Computed values

* CH₃CC on η2-CuAl(001) with mixed Al/Cu termination (cell axes ordered b < c < a): rev-vdW-DF2 (remark: this method missed its lab check) formation energy ΔE_f with respect to gaseous CH₄ and H₂ 3.88 eV
* surface reaction Mo(NH₃)P(PF₃)(ads) → Mo(NH₃)P(ads) + PF₃(ads) on Mo/N-terminated β-Mo₂N(001): harmonic transition-state theory on rev-vdW-DF2 (remark: this method missed its lab check on barriers; only an estimate, as no saddle converged; further bonds break past the saddle) base-10 logarithm of the forward reaction rate constant in s⁻¹ at 200 °C 11.0, base-10 logarithm of the forward reaction rate constant in s⁻¹ at 300 °C 11.3, base-10 logarithm of the forward reaction rate constant in s⁻¹ at 400 °C 11.5, common logarithm of the rate constant of the back reaction in s⁻¹ per site, at 300 °C and unit coverages 12.3
* rutile SnO₂, Zn–Ta complex (Zn_{Sn}–Ta_{Sn}), charge +1, spin 1, about C1 symmetry, nucleus: Sn with 6 O at 2.03 to 2.07 Å, 4.7 Å from the atom with the most spin: HSE06 (remark: the isotropic part lacks core polarization) smallest-magnitude principal value of the ¹¹⁹Sn hyperfine tensor 11.1 MHz, A(¹¹⁹Sn) principal value (middle in magnitude) 11.4 MHz, principal ¹¹⁹Sn hyperfine coupling constant of largest magnitude 11.8 MHz
* Mg-Ti co-doped wurtzite AlN with 16.7% Mg and 16.7% Ti on the cation sites, (0001) film at 0% biaxial strain, one quasi-random Al32Mg8Ti8N48 cell, uniform polarization reversal through the layered hexagonal structure: LDA (remark: not checked against measurements) barrier height for polarization switching 214.0 meV per formula unit, energy of the polarization-reversed state with respect to the starting state, for a fixed dopant arrangement -1.8 meV per formula unit, spontaneous polarization P_s (half the switched charge along c) 124.7 μC cm⁻²
* amorphous HfO2 on amorphous InGaZn4O7, O vacancy (charge +2; 3.1 Å into the amorphous HfO2 from the interface; nearest its centre are O at 1.4 Å, Hf at 1.9 Å and O at 2.2 Å) in a stack: PBEsol on HSE06 geometries (remark: atoms' shifts narrowly missed their lab check; one small model of the interface; includes a wider rearrangement of the stack) defect-induced initial-state Hf 4f CLS of a single atom at 2.5 Å from the centre of the defect -0.17 eV, defect-induced O 1s XPS binding energy shift in the initial-state approximation, averaged over 2 atoms located 2.7 Å from the center of the defect 0.48 eV, defect-induced initial-state O 1s CLS of a single atom at 2.8 Å from the centre of the defect 0.40 eV, defect-induced initial-state O 1s CLS of a single atom at 3.1 Å from the centre of the defect 0.10 eV, defect-induced initial-state O 1s CLS of a single atom at 3.2 Å from the centre of the defect 0.60 eV, defect-induced initial-state O 1s CLS of a single atom at 3.3 Å from the centre of the defect 0.28 eV
* Sn(OH)₃–OZn(OH)(H₂O)₂ model cluster of an In-, Ga-, Zn- or Sn-containing oxide (e.g. IGZO, ITO) undergoing Sn–O bond cleavage by HF₂⁻ in water, 3 further explicit waters, etchant at 1 mol/L, a path on which the metal first binds the new group: ωB97M-V/SMD//B3LYP-D4 (remark: this method missed its lab check; includes the metal's uptake of water; the metal may hold too few waters; forms with a further bridge, which can be much lower, were left out) electronic energy of the pre-reaction complex with respect to the separated reactants -181.7 kJ/mol
* WO₂ on the Si-terminated tetragonal WSi₂(112) surface at an initial O coverage of 12.9 atoms/nm², 1.24 nm² cell: r2SCAN+rVV10//rev-vdW-DF2 (remark: the same calculation in rev-vdW-DF2 missed its lab check on clean surfaces; the surface itself rearranges; the layer rearranges into a higher form than its reference, and a lower one may exist; may include a further rebuilding of the surface) E_ads (negative if bound) -5.25 eV
* N on O's site near the interface of SiO2 on the polar faces of GaN, 1.2 Å into the amorphous SiO2 from interface 2, the N face, (000-1), of GaN against SiO2, at a site bonded to 2 Si: TASK (remark: one site in one model; shallow levels aren't counted; includes a wider rearrangement of the stack) equilibrium trap charge state with the Fermi level at E_v of GaN 2 e, q(E_F = E_CBM), GaN -1 e
* Nb₃B₄ (#71), (001) top surface, current along [100], single crystal with fully diffuse surfaces: r2SCAN + a Boltzmann size-effect model (remark: not checked against measurements; its bulk resistivity comes from a calculation that missed its lab check) 295 K resistivity of a square nanowire, 5 nm × 5 nm cross-section 25.0 μΩ cm, 295 K resistivity of a square nanowire, 10 nm × 10 nm cross-section 16.1 μΩ cm, 295 K resistivity of a square nanowire, 20 nm × 20 nm cross-section 11.8 μΩ cm
* reaction Rh(EtCp)(chd)* → Rh(EtCp)* + chd* on Rh(211) precovered with 7.9 O per nm², 1.78 nm² cell, chd: 1,3-cyclohexadiene: harmonic transition-state theory on r2SCAN+rVV10//rev-vdW-DF2 (remark: the same calculation in rev-vdW-DF2 missed its lab check on clean surfaces' barriers; the layer rearranges into a higher form than its reference, and a lower one may exist; an adsorbate's ring lies on the surface, and has nearly left its metal; the slab's lower magnetic state isn't used; may be too fast, as any rise to the separated fragments isn't counted) base-10 logarithm of the forward reaction rate constant in s⁻¹ at 200 °C 11.0, base-10 logarithm of the forward reaction rate constant in s⁻¹ at 300 °C 11.4, base-10 logarithm of the forward reaction rate constant in s⁻¹ at 400 °C 11.6
* fluorite CeO₂, substitutional Pb impurity at the Ce site: r2SCAN with HSE06 band edges highest thermodynamically stable charge state 3 e, lower end of the stable charge-state range -2 e
* transition state of the gas-phase ligand metathesis of GaF₃ with SiCl₄ yielding GaClF₂ and SiCl₃F, singlet path: ωB97X-D3(BJ) Ga-F distance (breaking bond) 1.93 Å, Ga-F Mayer bond order (breaking bond) 0.47, Si-Cl distance (breaking bond) 2.39 Å, Si-Cl Mayer bond order (breaking bond) 0.63, Ga-Cl distance (forming bond) 2.22 Å, Mayer bond order between the bond-forming Ga and Cl atoms 0.73
* amorphous In-Zn oxide (In:Zn = 1:3), O atom (bonded to 1 In and 3 Zn at 1.89 to 2.11 Å), defect-free, quenched sample 6: r2SCAN (remark: such values missed their lab check; a learned potential made the glass; the sign means little, as η is near 1) C_Q (e²qQ/h) of ¹⁷O 2.15 MHz, η (EFG) 0.93
* SiH₃SiH₂ on Ru(0001) precovered with C5HF6O2 (hfac) at 1.3 per nm², 1.59 nm² cell, hfac: hexafluoroacetylacetonate: r2SCAN+rVV10//rev-vdW-DF2 (remark: the same calculation in rev-vdW-DF2 missed its lab check on clean surfaces; a bond is so stretched that an adsorbate may be little more than its pieces; an adsorbed state may be short-lived) formation energy ΔE_f with respect to gaseous SiH₄ and H₂ -5.33 eV
* bare Co(0001), surface Co atom (bonded to 9 Co, and to Cl and W of the adsorbate; 0.1 Å above the adsorbate-free surface's top heavy atom; one of 4 alike) beside reacted WCl6 (split into Cl4W (on Co) and 2 × Cl (on Co)), coverage 1.19 per nm²: r2SCAN on r2SCAN+rVV10 geometries (remark: other products may be lower) ground-state Bader charge of Co 0.12 e, Bader charge on Co in the core-hole state, including the charge of the hole 0.00 e, m_spin at the Co site (ground state) 1.84 μ_B, spin moment on the cobalt atom in the core-hole final state 0.49 μ_B
* clean (100) surface of germanium with p(2×2) ordering of buckled dimers, O atom (in OH; bonded to H, and to Ge of the surface) of the adsorbed product of the step H2O → OH* + H* (H2O dissociates at a bond to H), coverage 0.78 per nm²: PBEsol ΔSCF on r2SCAN+rVV10 geometries (remark: the product may have lower forms) O 1s core ionization energy (relative to the vacuum level of the surface with no adsorbate, calibrated using one experimental peak) 536.06 eV
* Al₂SiO₅ with an amorphous structure, reaction Al-O + HBr → Al-Br + H-O of one molecule with one Al-O bond, at one 2.09 Å bond picked for a low transition state, with the attacked Al bonded to 5 O, and the leaving O to 1 Si and 2 Al at angles of 92° and 132° to the bond: rev-vdW-DF2 on r2SCAN+rVV10 geometries (remark: not checked against measurements; a learned potential made the glass; the search is unsure in glasses with a metal) pre-reactive complex energy relative to the separated reactants (free molecule and empty glass) -0.54 eV
* wurtzite GaN, Sn–Ca complex (Sn_{Ga}–Ca_{Ga}), charge +1, spin 1/2, about C1 symmetry, nucleus: N with 3 Ga at 1.95 to 1.99 Å and 1 Ca at 2.24 Å, with the most spin: PBEsol on HSE06 geometries isotropic part of the nitrogen-14 hyperfine tensor 13.8 MHz, dipolar hyperfine coupling T of ¹⁴N (A∥ = A_iso + 2T) 19.3 MHz, ¹⁴N nuclear quadrupole coupling constant 0.59 MHz, spin-up minus spin-down electron count in the atom's Voronoi cell 0.415 electrons
* amorphous Ga-Zn mixed oxide with a molar Ga-to-Zn ratio of 5:1, O atom (bonded to 3 Ga; 2.57 Å from the defect) at two interstitial H from a split H2 (charge 0; as one H on metal and a hydroxyl; the metals nearest to either H are Ga at 1.6 Å, Ga at 2.4 Å, Ga at 2.5 Å, Zn at 2.8 Å and Ga at 3.0 Å): r2SCAN (remark: such values missed their lab check; a learned potential made the glass) C_Q (e²qQ/h) of ¹⁷O 4.26 MHz, η (EFG) 0.78
* rutile MgF2 (P42/mnm), interstitial Au: HSE06 (remark: a lower state may be missing; spin-orbit coupling matters here, and is left out; less sure for a partly filled d or f shell; the carriers may be the host's own; a charge may not be stable; the host's gap may be too narrow; the guest may have taken a host atom's site; this method missed its lab check) E(+3/+2) - E_VBM 1.09 eV, E_CBM - E(+3/+2) 8.38 eV
* clean In₀.₅Ga₀.₅As(110), N atom (bonded to 3 H, and to Ga of the surface) of intact adsorbed NH3, coverage 0.69 per nm²: PBEsol ΔSCF on r2SCAN+rVV10 geometries (remark: not checked against measurements; the alloy is an ordered stand-in) XPS chemical shift of N 1s vs. N bonded to 3 H in NH₃(g) -0.34 eV
* fluorinated alpha-Al₂O₃(0001), 15.3 F/nm², ligand transfer F* + B(CH3)3 → CH3* + BF(CH3)2, which hands CH3 to a top Al atom (originally bonded to 3 O and 3 F), 1.37 nm² cell: RPBE//r2SCAN+rVV10 (remark: not checked against measurements; a surface atom is also pulled from its site; the product has a lower form) ΔE_r from isolated reactants to desorbed products 1.75 eV, desorption energy of the gaseous reaction product -0.09 eV
* low-cristobalite SiO₂(101) (single-silanol coverage: 4.9 nm⁻²), band of the rock of CH3 bonded to Si (mixed with the antisymmetric Si-C stretch of CH3 bonded to Si; the 3rd highest in wavenumber of 3 such; 2 modes per cell) at the reacting site before the step O-SiMe3* + AlMe2(OiPr) → O-AlMe(OiPr)* + SiMe4 (earlier: SiMe3(NMe2) binds at O-H and loses NMe2 as HNMe2), 1.6 nm² cell: r2SCAN+rVV10 contrib. of named motion to band 69 %
* reaction MoO₂I₂(g) + SiH₂Cl₂(g) → MoO₂(SiHCl₂)I(g) + HI(g): transition-state theory with Eckart tunneling on PBE0-D3(BJ)//ωB97X-D3(BJ) (remark: not checked against measurements) base-10 logarithm of the limiting high-pressure rate constant k_∞ in cm³ molecule⁻¹ s⁻¹ at 100 °C -35.0, base-10 logarithm of the limiting high-pressure rate constant k_∞ in cm³ molecule⁻¹ s⁻¹ at 200 °C -30.7, base-10 logarithm of the limiting high-pressure rate constant k_∞ in cm³ molecule⁻¹ s⁻¹ at 300 °C -27.9, base-10 logarithm of the limiting high-pressure rate constant k_∞ in cm³ molecule⁻¹ s⁻¹ at 400 °C -25.9
* CaSi₂ (#166), antisite mixing between the sublattices, long-range order parameter 0.75, where 1 is ordered and 0 random: PBEsol (remark: the lattice partly rebuilt itself on relaxing) D_calc 2.47 g/cm3, volume change relative to the perfect crystal with the same number of lattice sites (uncertainty at least 0.5 percentage points) 1.3 %
* pristine W(110), Cl atom (in BCl2; bonded to B, and to W of the surface) of the adsorbed product of the step BCl3 → BCl2* + Cl*, coverage 0.88 per nm²: PBEsol ΔSCF on r2SCAN+rVV10 geometries (remark: its lab check passed, but had no case like this; the product may have lower forms) Cl 2p3/2 binding energy (referenced to the Fermi level, calibrated to one measured line) 199.26 eV
* loss of one H atom from adsorbed CH₃CH₂CH to the surface, forming CH₃CH₂C* and H*, on Si-terminated Mo₅Si₃(110): rev-vdW-DF2 length of the breaking C-H bond in the transition state 1.59 Å, magnitude of the imaginary vibrational wavenumber at the saddle point, slab kept rigid 856 cm^-1, transition-state net Bader charge of the adsorbate -1.51 e, change in forward activation energy on including zero-point energy -0.14 eV
* Si₀.₅Ge₀.₅(100) with Si–OH and Ge–H on every dimer, alternating sides along the dimer row, C atom (in C8H25HfN4; bonded to 3 H and N; C-N 1.46 Å; one of 2 alike) of reacted Hf(NMe2)4 (turned into C8H25HfN4 (with H from the slab, on O)), coverage 0.82 per nm²: r2SCAN on r2SCAN+rVV10 geometries (remark: one random arrangement of the alloy; other products may be lower) ground-state Bader charge of C 0.35 e, Bader charge on C in the core-hole state, including the charge of the hole -0.77 e, increase in the adsorbate's Bader electron population with the core hole (an overestimate of the charge transfer) 0.10, range (max − min) of C 1s shifts over like atoms in the initial-state approximation 0.08 eV
* outdiffusion of fluorine at the ScSi(010) surface with Sc termination, axes c < a < b, the most weakly bound atom of an adsorbed layer of 5.2 F atoms/nm² (3 per cell), with the others left on the surface, from its most stable site up to 2.15 Å deep to that on the surface: BEEF-vdW + harmonic transition-state theory on rescaled rev-vdW-DF2 geometries and vibrations (remark: not checked against measurements; a lower route may have been missed; the saddle leads to a state with another adatom moved) log₁₀[k(200 °C)/s⁻¹] 11.5, log₁₀[k(300 °C)/s⁻¹] 11.7, log₁₀[k(400 °C)/s⁻¹] 11.9
* gaseous SnCl3(OEt), name: trichloro(ethoxo)tin: binary-encounter-Bethe (BEB) theory on Hartree-Fock orbitals with an ωB97M-V threshold (remark: not checked against measurements) total ionization cross section at an incident electron energy of 12 eV 0.118 Å², total ionization cross section at an incident electron energy of 15 eV 1.40 Å²
* oxidation of the Si-C bond in Si(OSiH₃)₂(OH)-CH₃ (a low-k organosilicate cluster model) by HO₂⁻ in aqueous solution, 3 further explicit waters, etchant at 1 mol/L, multistep oxidation: ωB97M-V/C-PCM//B3LYP-D4 (remark: this method missed its lab check; probably too high, as this functional overestimates saddles with a long O-O bond) effective activation Gibbs energy at 25 °C (maximum rise above the lowest preceding minimum, reactants included) 126.1 kJ/mol, base-10 logarithm of the per-bond Eyring rate in s⁻¹ at 25 °C and an etchant concentration of 1 mol L⁻¹ -9.3
* InGaZnO₄ (#10), Sn–Li complex (Sn_{Ga}–Li_{Zn}), with its cations ordered, net spin 1 μB at charge +1 and 0 μB at charge 0: HISS (remark: such values missed their lab check) vertical optical emission energy, conduction band to defect, charge +1 before capture 1.87 eV, vertical photoionization energy for hole emission from charge state +1 2.17 eV